Simulation summary

Within HSE06, a pair made of a substitutional gallium impurity at the silicon site and a substitutional nitrogen impurity at the oxygen site (Ga_Si–N_O) in alpha-quartz O2Si (charge -1, spin 1/2, about C1 symmetry, nucleus: O with 2 Si at 1.60 to 1.62 Å, 2.68 Å from the atom with the most spin) is found to have a local p-channel spin population (PAW-sphere projection) of 0.005 electrons.